We ran PBE on Cd_Ga in GaSc2N3 in P-3m1 (1-in-4 replacement) and found that its cell length a is 3.197 angstrom, its c lattice constant is 7.647 angstrom, its average of the 6 shortest interatomic distances from the doping site is 2.320 angstrom and its change in average atomic volume is 3.054 %.
When Sn3SiGe4 in P-43m is calculated with GFN1-xTB (tight binding), the excess enthalpy over a mechanical mixture of F-43m SiGe and F-43m SnGe is -22.76 meV atom⁻¹.
As measured, bulk Ag2O (Pn-3m) has a band gap of 1.2 eV. When the cubic Ag2O (111) surface in Pn-3m (10.9 Å thin film) is calculated with HSEsol, the computed energy band gap is 1.47 eV.
When Ga3AsSbP in Cm is calculated with vdW-DF-cx (remark: doubtful: it includes the strain energy of another functional's geometry), the E_form is -0.22 eV atom⁻¹.
When the SnSiO4 (100) surface in I-4 (5.3 Å thin film) is calculated with PBEsol (remark: doubtful), the shortest interatomic distance is 1.667 angstrom.
In experiments on NbC (Fm-3m), the work function is 3.8 eV. When the (110) surface of NbC in F-43m (10.3 Å film) is calculated with PBE, the vacuum work function is 3.85 eV.
We ran AM05 on the Cd2ZnS2Se (11-20) surface in P3m1 (6.2 Å thin film) and found that its ionization potential is 5.68 eV.
When the (100) surface of InGaN2 in Pmn21 (5.1 Å film) is calculated with PET-OMat-S+D3(BJ) (machine-learned potential), the specific surface energy is 1.69 J m⁻².
We ran PBEsol on the L10 NiZn (110) surface in P4/mmm (11.5 Å thin film) (remark: doubtful: it includes the strain energy of another functional's geometry) and found that its specific surface energy is 1.92 J m⁻².
When the MgZnSe2 (10-10) surface in R-3m (6.6 Å thin film) is calculated with PBEsol+D3(BJ), the ionization potential is 4.92 eV.
When neutral V_Al (site 4 of 4) in kyanite (Al2SiO5) in P-1 (supercell of 32 atoms) is calculated with r²SCAN+D4, the net spin magnetisation per cell is 3 μ_B and the max. atomic spin moment ms is 0.601 μ_B.
When C_N in CaN2 in I4/mmm (1-in-16 replacement) is calculated with MS2 (remark: doubtful: it includes the strain energy of another functional's geometry), the substitution energy is -0.01 eV.
We ran PBEsol on the L10 FePt (110) surface (11.4 Å thin film) (remark: doubtful) and found that its spin polarisation near the Fermi level is -59.77 %.
When Nb3CN2 in Immm is calculated with PET-MAD-S 1.6 (machine-learned potential) (remark: without LO-TO splitting), the ω_max(Γ) is 646 cm^-1.
When the orthorhombic LaLuO3 (100) surface (11.8 Å thin film) is calculated with LDA, the conduction band minimum below the vacuum level is 2.42 eV.
We ran PET-OMat-S (machine-learned potential) on Pt2GeSi in Pmn21 (remark: without LO-TO splitting) and found that its ω_max(Γ) is 385 cm^-1.
When Cd_Au (site 3 of 3) in AgCuAu3Sn3 in Pm (8.33% Cd doping) is calculated with r²SCAN, the density of states within about 0.4 eV of the Fermi energy is 0.371 states/eV per atom.
We ran PBE on the (110) surface of B2 RuAl in Pm-3m (6.3 Å film) and found that its density of states within about 0.2 eV of the Fermi energy is 0.929 states/eV per atom.
We ran r²SCAN on NbRuAl2 in I-4m2 and found that its density of states within about 0.4 eV of the Fermi energy is 0.477 states/eV per atom.
When ScInN2 in P-4m2 is calculated with PBE+D2 (remark: doubtful: it includes the strain energy of another functional's geometry), the excess enthalpy over a mechanical mixture of F-43m ScN and F-43m InN is 18.01 meV atom⁻¹.
We ran r²SCAN on ZrAsBr in P3m1 (remark: doubtful: it includes the strain energy of another functional's geometry) and found that its E_form is -1.17 eV atom⁻¹.
When Mg2Zn2SiGeO8 in Cm is calculated with PBE, the volume is 11.2 Å³ per atom.
When B_N (site 2 of 2) in Hf4CN3 in I4/mmm (6.67% B doping) is calculated with PBEsol, the density of states within about 0.4 eV of the Fermi energy is 0.236 states/eV per atom.
When a neutral Si vacancy in beta-SrSi2 in I41/amd (30-atom cell, Sr-rich) is calculated with SevenNet-0 (machine-learned potential), the E_form is -0.28 eV.
We ran PBEsol on a (110) film of Nb (about 12 Å thick) and found that its computed energy band gap is 0.00 eV.
We ran r²SCAN+D3(BJ) on hcp Ag in P6_3/mmc and found that its density of states within about 0.4 eV of the Fermi energy is 0.266 states/eV per atom.
We ran r²SCAN on PtNiGe2 in Pmn21 and found that its E_form is -0.37 eV atom⁻¹.
We ran MACE-MPA-0 (machine-learned potential) on neutral Pd_Pt in PtPdSi in I-4m2 (24-atom supercell, referenced to the pure elements) (remark: doubtful) and found that its E_form is 0.17 eV.
We ran PBEsol on the YScAlN3 (11-20) surface in P3m1 (8.0 Å thin film) and found that its specific surface energy is 2.29 J m⁻².
When the 2H-SiGe (11-20) surface (5.9 Å thick hydrogen-passivated film) is calculated with HSE06@PBE, the conduction band minimum below the vacuum level is 2.66 eV.
When Cd_Li in CsLi2Cl3 in Cmcm (1-in-8 replacement) is calculated with PBEsol, the cell length a is 9.508 angstrom, the length of lattice vector b is 12.10 angstrom, the c lattice constant is 5.821 angstrom, the average of the 4 shortest interatomic distances from the doping site is 2.734 angstrom and the change in average atomic volume is 6.739 %.
We ran revTPSS on TaNbAl6 in P4/mmm and found that its density of states within about 0.4 eV of the Fermi energy is 0.161 states/eV per atom.